| compound | case | method | remark | result |
|---|---|---|---|---|
| amorphous Ga-Zn oxide (Ga:Zn = 1:1) | O atom (bonded to 2 Ga and 1 Zn at 1.85 to 1.92 Å), defect-free, quenched sample 4 | LAK on r2SCAN geometries | such values missed their lab check; a learned potential made the glass | quadrupole coupling C_Q of ¹⁷O 5.55 MHz |
| LaCl3(10-10) | reaction La* + 3 Cl* + 3 H(Me2amd)(g) → La vacancy + La(Me2amd)3(g) + 3 HCl(g) (Me2amd = N,N'-dimethylacetamidinate) at a top La atom (originally bonded to 8 Cl), 1.96 nm² surface cell | r2SCAN+rVV10 | this method missed its lab check on which materials etch | overall reaction energy per atom removed 6.57 eV |